Computed values

Formula; System; Theory; Remark; Binding energy Eb of the iridium 4f7/2 level with respect to the Fermi energy after calibration to one experimental line [eV]; Ir 4f7/2 binding energy shift relative to the substrate peak [eV]
clean Ir(111) surface; "surface Ir atom (bonded to 9 Ir, and to Cl of the adsorbate; level with the adsorbate-free surface's top heavy atom; one of 3 alike) beside reacted SiHCl3 (split into Cl2Si (on Ir), H (on Ir) and Cl (on Ir)), coverage 0.98 per nm²"; PBEsol ΔSCF on r2SCAN+rVV10 geometries; "its lab check passed, but had no case like this; other products may be lower"; 60.48; -0.33